Nb₃Co₈Pt intermetallic in P3m1, #156
functional: SOGGA11
remark: not the ground state
DOS near E_F (about ±0.4 eV): 1.359 states/eV per atom
spin polarization P close to the Fermi level: -4.15 %
highest spin moment of any atom: 0.432 Bohr magnetons

Co₃Cu₂NiAl₆ intermetallic in Pm, #6
functional: MACE-MPA-0 (machine-learned potential)
formation energy from the elements: -0.49 eV atom⁻¹

ScPdZn₄ intermetallic in F4̄3m, #216, neutral palladium-on-scandium antisite defect (Pd_Sc), 24-atom simulation cell
functional: MVS
remark: doubtful
DOS near E_F (about ±0.4 eV): 0.401 states/eV per atom

MoCuO₄-III, hydrogen incorporated on the oxygen sublattice (H_O) (next to 1 Cu and 2 Mo), 6.25% H substitution
functional: HSE06
remark: not the ground state
calculated E_LUMO − E_HOMO: 1.123 eV
total magnetic moment per cell: 3 Bohr magnetons
highest spin moment of any atom: 0.771 Bohr magnetons